Calculated properties

| crystal | space group | case | theory | remark | formation energy [eV] |
|---|---|---|---|---|---|
| ordered GeS0.5Te0.5 | Cc | neutral Te interstitial, 32-atom cell, from the pure elements | DFT (LDA) | doubtful: it includes the strain energy of another functional's geometry | 1.7 |
| La2Rh4AlGe3 | P-4m2 | neutral Al-on-La antisite, 40-atom cell, from the pure elements | DFT-PBEsol | - | 2.8 |